DFT (r2SCAN) run on In₆La₅Ca (Cmmm) finished: R at λ = 450 nm = 59 %, R at λ = 550 nm = 64 %, R at λ = 633 nm = 61 %, R at λ = 650 nm = 60 %